Compound; Space group; System; Method; Result
PdF2-type cobaltous fluoride; -; collinear uudd ordering; r²SCAN-L; computed smallest valence-to-conduction band gap at the same k-point 0.879 eV
Al2Cu6Ni3Ir; #156; -; PET-OMat-S (machine-learned potential); volume per atom 12.1 Å³/atom